First-principles data

| compound | space group | method | density-of-states mass of the holes in HSE06 [mₑ] |
|---|---|---|---|
| GeAs4Se8 | F-43m | HSE06 with spin-orbit coupling where it matters, at 300 K | 1.57 |